Computed values

Crystal & System & measured & Theory & Calculated min. direct gap [eV] \\
\hline
h-BN-type magnesium oxide & biaxially strained by +1.5% in the (11-20) plane & unstrained MgO (rock-salt, Fm-3m): band gap 7.8 eV (approximate) & HLE16 & 5.140 \\